First-principles data

an O vacancy with added H near the interface of SiO2 on Si0.75Ge0.25(001) strained to Si, 0.4 Å into the amorphous SiO2 from interface 1 by r2SCAN (remark: one site in one model; its depth differs with its charge; this method missed its lab check) → Si-H bond length, charge state 0 1.456 Å, silicon–hydrogen harmonic stretching wavenumber, charge state 0 2372 cm-1, fundamental Si-H stretch frequency (anharmonic), charge state 0 2310 cm-1, harmonic Si–²H stretching frequency, charge state 0 1707 cm-1, anharmonic Si-D stretch wavenumber at charge state 0 1674 cm-1
Si dangling bond plus H, back-bonded to two Si and one O, near the interface of a Hf0.5Zr0.5O2/SiO2 stack on Si(001), interface 1 (SiO2 on the upper Si(001) face), 0.6 Å into the Si by r2SCAN (remark: one site in one model; this method missed its lab check) → Si-H bond length, charge state 0 1.480 Å, silicon–hydrogen harmonic stretching wavenumber, charge state 0 2223 cm-1, fundamental Si-H stretch frequency (anharmonic), charge state 0 2152 cm-1, harmonic Si–²H stretching frequency, charge state 0 1599 cm-1, anharmonic Si-D stretch wavenumber at charge state 0 1563 cm-1
a Si vacancy with added 4 H near the interface of Si4O5N2 on Si(001), 3.4 Å into the Si from interface 1 by r2SCAN (remark: one site in one model; this method missed its lab check) → Si-H bond length, charge state 0 1.479 Å, silicon–hydrogen harmonic stretching wavenumber, charge state 0 2237 cm-1, fundamental Si-H stretch frequency (anharmonic), charge state 0 2161 cm-1, harmonic Si–²H stretching frequency, charge state 0 1609 cm-1, anharmonic Si-D stretch wavenumber at charge state 0 1570 cm-1